4H-SiC(000-1) with each top C singly capped by H, 12.2 H per nm² of which are replaced by Cl, surface unit cell of 0.98 nm² | r2SCAN+rVV10 (remark: a rebuilt layer, which a real surface needn't reach; on the hexagonally stacked one of this polytype's two terraces; this method missed its lab check on level shifts) | valence-band maximum (VBM) of the upper half-slab on the absolute vacuum scale: -5.60 eV | LUMO level of the upper half of the slab relative to vacuum: -3.94 eV
ZnInGaO4 (indium gallium zinc oxide) [R3m, #160], Au interstitial (Au(i)) | HSE06 + a hydrogenic model with r2SCAN's band mass (remark: a lower state may be missing; spin-orbit coupling matters here, and is left out; less sure for a partly filled d or f shell; the host's gap may be too narrow; this method missed its lab check) | (+1/0) thermodynamic transition level above the valence band edge: 3.03 eV | donor ionization energy (+1/0): 0.03 eV
a-La2O3/a-HfO2 interface with a nearby oxygen vacancy, a-HfO2 side, 5.2 Å from interface 2, site with 3 Hf nearest neighbors | HSE06 (remark: one site in one model) | net spin moment, q = -2: 2 Bohr magnetons | minimum hafnium–hafnium separation across the vacancy in the -2 charge state: 3.07 angstrom | Hirshfeld spin moment of the Hf atom carrying the most spin, charge state -2: 0.53 Bohr magnetons
amorphous In-Ga-Zn oxide (In:Ga:Zn = 2:3:1), O atom (neighbours Ga at 1.86 Å (which has 4 O), Ga at 2.06 Å (6 O), In at 2.20 Å (5 O), In at 2.23 Å (5 O)), defect-free, quenched sample 4 | r2SCAN ΔSCF (remark: not checked against measurements; a learned potential made the glass) | O 1s core-level binding energy shift relative to the O average in the defect-free film: 0.58 eV
elementary step BH3* ⟶ BH2* + H* on a Rh(211) surface precovered with hexafluoroacetylacetonate at 1.7 nm⁻², 1.78 nm² cell, hfac: hexafluoroacetylacetonate | rev-vdW-DF2 (remark: this method missed its lab check on clean surfaces' barriers; the layer has a lower arrangement that the search missed; the search may have missed a lower arrangement of the layer) | reaction barrier measured from the adsorbed reactant: 0.26 eV | activation energy of the reverse reaction from the separately adsorbed products: 0.59 eV
Si3N4, recoiling Si atom, β-Si3N4 structure, bonded to 4 N, 182-atom cell at 0 K, kicked about 3° off [0001], 31° from pointing at a bonded neighbour, on a line that passes 0.1 Å from the Si atom 2.9 Å ahead | r2SCAN molecular dynamics | maximum displacement of the primary knock-on atom after a recoil of 106 eV: 2.75 angstrom
gas-phase ligand exchange TiH(N(CH3)2)2Cl + SiH4 → TiH2(N(CH3)2)2 + SiH3Cl | ωB97X-D3(BJ) | reacting Ti-Cl bond length in reactant 1: 2.24 angstrom | BO_Mayer(Ti–Cl) of the reacting bond in reactant 1: 1.00 | Hirshfeld atomic charge on titanium in reactant 1: 0.43 e | bond distance d(Si–H) (reactant 2, reacting bond): 1.48 angstrom | BO_Mayer(Si–H) of the reacting bond in reactant 2: 0.96 | Hirshfeld charge at the Si center of the second reactant: 0.29 e
reaction cyclo[C(CH2CH3)CH2CH2CHCH]* → EtCpH* + H* on Al/Ru-terminated RuAl(110), EtCpH: 1-ethylcyclopentadiene | r2SCAN+rVV10//rev-vdW-DF2 (remark: the same calculation in rev-vdW-DF2 missed its lab check; the slab's lower magnetic state isn't used) | reaction barrier measured from the adsorbed reactant: 0.19 eV
non-crystalline In-Zn oxide of metal composition In:Zn = 2:1, O atom (neighbours In at 2.08 Å (which has 6 O), In at 2.12 Å (5 O), In at 2.14 Å (5 O)), quenched sample no. 4, free of defects | r2SCAN ΔSCF (remark: not checked against measurements; a learned potential made the glass) | O 1s core-level binding energy shift relative to the O average in the defect-free film: -0.65 eV
gas-phase abstraction Al(CH3CH(CH3)O)(CH3)2 + F → Al(CH3CH(CH3)O)(CH2)(CH3) + HF | transition-state theory with Eckart tunneling on ωB97M-V//ωB97X-D3(BJ) (remark: in ωB97M-V at 300 °C it's limited by collisions, so only an upper bound; overstated, as the saddle lies below the reactants; the pair may be trapped as a complex) | log10 rate constant (cm3 molecule-1 s-1, 100 °C, high-P limit): -9.3 | log10 rate constant (cm3 molecule-1 s-1, 200 °C, high-P limit): -9.2 | log10 rate constant (cm3 molecule-1 s-1, 300 °C, high-P limit): -9.2 | log10 rate constant (cm3 molecule-1 s-1, 400 °C, high-P limit): -9.1
the reaction Co(CO)3(NO)* → Co(CO)3* + NO* on Al/Co-terminated CoAl(110) precovered with 17.6 Co per nm², 0.91 nm² cell | optB88-vdW//rev-vdW-DF2 (remark: the same calculation in rev-vdW-DF2 missed its lab check on clean surfaces' barriers; no saddle was found on the path) | Ea,app along the proposed path (gas-phase reactant as reference): -3.10 eV
F-terminated Si(100)-(2×1) (one F per dimer atom), C atom (in C2H6N; bonded to 3 H and N; one of 2 alike) of reacted HfCp(NMe2)3 (split into C9H17FHfN2 (with F from the slab, with no bond to the surface) and C2H6N (on Si)), coverage = 0.85/nm2 | r2SCAN ΔSCF on r2SCAN+rVV10 geometries (remark: its lab check passed, but had no case like this; other products may be lower) | C 1s core ionization energy (relative to the vacuum level of the surface with no adsorbate, calibrated using one experimental peak): 291.14 eV